Calculated properties

With PBEsol at r²SCAN's lattice, we obtain for a defect pair of the H interstitial and a vacant Hf site in monoclinic hafnium oxide (charge state -3, C1 symmetry) a bond length H-O (at the defect) of 1.014 Å and a distance H···O (to the nearest acceptor that the defect's H faces) of 1.703 Å.
With RPBE at r²SCAN's lattice, we obtain for a defect pair of the H interstitial and Al-site Mg in α-alumina (charge state +2, C1 symmetry) a bond length H-O (at the defect) of 1.005 Å and a distance H···O (to the nearest acceptor that the defect's H faces) of 1.654 Å.
With PBEsol at r²SCAN's lattice, we obtain for a defect pair of the H interstitial and Zn-site Mg in InGaZnO4 (IGZO) in P2/m (Ga/Zn row ordering, q = +1, point group C1) a bond length H-O (at the defect) of 0.991 Å and a distance H···O (to the nearest acceptor that the defect's H faces) of 1.935 Å.
Calculations on interstitial F next to interstitial H in monoclinic ZrO2 in P21/c (charge +1, C1 symmetry) with r2SCAN meta-GGA yield a bond length H-O (at the defect) of 0.971 Å, a distance H···O (to the nearest acceptor that the defect's H faces) of 1.864 Å, a bond length F-O (the shortest at the defect) of 2.157 Å and a net spin moment of 1 μB.
With HSE06 at r²SCAN's lattice, we obtain for Al on Hf's site next to interstitial H in HfZrO4 in Pc (polar orthorhombic phase, Hf and Zr in alternate (001) planes, charge 0, C1 symmetry) a bond length H-O (at the defect) of 0.973 Å, a distance H···O (to the nearest acceptor that the defect's H faces) of 1.876 Å and a mean distance from Al to 3 O neighbours (for the defect's Al) of 1.917 Å.
Calculations on C on O's site next to interstitial H in beta-Ga2O3 in C2/m (charge +1, at a 3-fold site of O, C1 symmetry) with PBEsol at r²SCAN's lattice yield a bond length H-O (at the defect, 80-site cell, one k-point) of 1.087 Å, a distance H···O (to the nearest acceptor that the defect's H faces, 80-site cell, one k-point) of 1.379 Å and a bond length C-O (at the defect, 80-site cell, one k-point) of 1.567 Å.
With HSE06 at r²SCAN's lattice, we obtain for interstitial H in wurtzite ZnO in P63mc (charge +1, C3v symmetry) a bond length H-O (at the defect) of 0.959 Å.
Calculations on a vacancy of Si next to interstitial H in alpha-quartz SiO2 in P3221 (charge -3, C1 symmetry) with PBEsol at r²SCAN's lattice (remark: may depend on the cell's size and k-points) yield a bond length H-O (at the defect) of 1.105 Å and a distance H···O (to the nearest acceptor that the defect's H faces) of 1.338 Å.